First-principles data

With PW6B95-D3(BJ)//ωB97X-D3(BJ), we obtain for the product complex of the gas-phase ligand exchange Pt(CH3)2(cod) + AlI3 → Pt(CH3)(cod)I + Al(CH3)I2 (singlet; cod: 1,5-cyclooctadiene) (remark: not checked against measurements) a ΔH(298 K) relative to separated reactants of -122.9 kJ/mol.
With r2SCAN-D4//ωB97X-D3(BJ), we obtain for the product complex of the gas-phase ligand exchange Hf(C2H5)Cl3 + Zn(C2H5)2 → Hf(C2H5)2Cl2 + Zn(C2H5)Cl (singlet) (remark: not checked against measurements) a ΔH(298 K) relative to separated reactants of -35.7 kJ/mol.
Calculations on the reactant complex of the gas-phase protolysis PtF6 + HI → PtF5I + HF (triplet) with ωB97M-V//ωB97X-D3(BJ) (remark: not checked against measurements; strong spin-orbit coupling is left out) yield a ΔH(298 K) relative to separated reactants of -137.5 kJ/mol.
Calculations on the pre-reaction complex of the gas-phase protolysis SiH₃N(CH₃)₂ + CH₃C(O)OH → SiH₃OC(CH₃)(O) + HN(CH₃)₂ (singlet state) with PBE0-D3(BJ)//ωB97X-D3(BJ) (remark: not checked against measurements) yield a ΔH(298 K) relative to separated reactants of -39.2 kJ/mol.